DFT results

With LAK, we obtain for tetragonal Pd₂Ti (space group I4/mmm, tetragonal) ([100] axis strained uniaxially by +3%) (remark: doubtful) an energy relative to the unstrained cell of -3.300 meV/atom.
With r2SCAN, we obtain for Cd3Zn2S4Se (space group R3m) (-1.5% uniaxial strain along [11-20]) an energy relative to the unstrained cell of 0.989 meV/atom and a uniaxial stress, positive in tension of -0.902 GPa.